Simulation summary

At the rev-vdW-DF2 level, BiO4Sb [#65] shows a hole mass (harmonic mean over directions) of 0.707 m_e.

According to DFT-LDA, HfS4Zr [#164] has a hole mass (harmonic mean over directions) of 0.610 m_e.

At the PBEsol+D3(BJ) level, AlAs3Ga2 [#156] ((0001) plane strained biaxially by -1.2%) shows a hole mass (harmonic mean over directions) of 0.149 m_e.

According to DFT (PBEsol), K6ZnS4 [P63mc] (-1.5% uniaxial strain along [11-20]) (remark: doubtful) has a hole mass (harmonic mean over directions) of 1.436 m_e.

According to LAK, HfO4Sn [#18] (remark: doubtful) has a hole mass (harmonic mean over directions) of 2.428 m_e.

According to DFT (PBEsol), B1 FLi (uniaxial strain ∥ [001]: +1.6%, transverse dimensions constant) (remark: doubtful) has a hole mass (harmonic mean over directions) of 2.471 m_e.

According to DFT (PBEsol), Bi2GaInO6 [#187] (under 6 GPa) has a hole mass (harmonic mean over directions) of 1.287 m_e.

According to GLLB-SC, PbGa2O4 [Cc] (+1.5% biaxial strain in the (001) plane) (remark: doubtful) has a hole mass (harmonic mean over directions) of 2.719 m_e.

At the DFT (PBE) level, Ba2SrTi3O9 [P-3m1] (-3% uniaxial strain along [11-20], other dimensions held) (remark: doubtful) shows a hole mass (harmonic mean over directions) of 1.146 m_e.

According to mBJ, H2O6TeTi [#148] (remark: doubtful) has a hole mass (harmonic mean over directions) of 1.274 m_e.

At the SCAN level, TiSiC2 [P63mc] (+1.6% biaxial strain in the (11-20) plane, other dimensions held) shows a hole mass (harmonic mean over directions) of 1.495 m_e, an energy relative to the unstrained cell of 8.387 meV/atom and a mean in-plane stress, positive in tension of 7.011 GPa.

At the DFT (PBEsol) level, O6PbSr2Zr [#123] (remark: doubtful) shows a hole mass (harmonic mean over directions) of 0.649 m_e.

At the DFT (PBEsol) level, TaIrO4 [P21/c] (at 10 GPa) (remark: doubtful: the gap is so narrow that the bands may be inverted) shows a hole mass (harmonic mean over directions) of 0.968 m_e.

According to revPBE, MgCd3Se4 [Amm2] (+3% uniaxial strain along [100]) has a hole mass (harmonic mean over directions) of 0.272 m_e, an energy relative to the unstrained cell of 3.393 meV/atom and a uniaxial stress, positive in tension of 1.227 GPa.

At the DFT (PBEsol) level, NbRb3Te4 [#121] (remark: doubtful) shows a hole mass (harmonic mean over directions) of 2.310 m_e.

At the DFT (PBEsol) level, GeSiO4 [Cmmm] (+2% biaxial strain in the (001) plane) shows a hole mass (harmonic mean over directions) of 1.324 m_e, an energy relative to the unstrained cell of 8.307 meV/atom and a mean in-plane stress, positive in tension of 7.783 GPa.